Computed values

r2SCAN+rVV10 predicts that CuAuGeSe3 (P21/c, monoclinic) has a formation energy per atom of -0.2 eV atom⁻¹. r2SCAN+rVV10 gives BiCu3SnS4 (P1, triclinic) a formation energy per atom of -0.4 eV atom⁻¹. DFT (r2SCAN) gives CuAl2VN4 (I-42m, tetragonal) a formation energy per atom of -1.0 eV atom⁻¹. r2SCAN+rVV10 gives LaVS4 (P21/c) a formation energy per atom of -1.5 eV atom⁻¹. DFT (r2SCAN) predicts that Mg2Ti3 (P-3m1, trigonal) has a formation energy per atom of 0.1 eV atom⁻¹. DFT (r2SCAN) predicts that Mn3CuGa2 (P-3m1, trigonal) has a formation energy per atom of -0.1 eV atom⁻¹. DFT (r2SCAN) gives In3MoO6 (Ia-3) a formation energy per atom of -1.8 eV atom⁻¹. r2SCAN+rVV10 predicts that NbVTe3 (P3m1, trigonal) has a formation energy per atom of -0.5 eV atom⁻¹. DFT (r2SCAN) predicts that CsCe(BN2)(CN2) (P-1, triclinic) has a formation energy per atom of -0.9 eV atom⁻¹. DFT (r2SCAN) predicts that LiAgGeO2 (Iba2, orthorhombic) has a formation energy per atom of -1.4 eV atom⁻¹. DFT (r2SCAN) gives Ga3O2N (Pnma, orthorhombic) a formation energy per atom of -1.3 eV atom⁻¹. r2SCAN+rVV10 predicts that Tl2MoSe4 (C2) has a formation energy per atom of -0.5 eV atom⁻¹.